DFT results

Calculations on Sb4Se3S3 (Pmc21) with r²SCAN and r²SCAN+rVV10 yield a largest electro-optic tensor element r$_{ij}$ of 3.04 pm/V, a largest EO figure of merit n³r of 124 pm/V and a largest n³r divided by the dielectric constant along the field of 2.72 pm/V.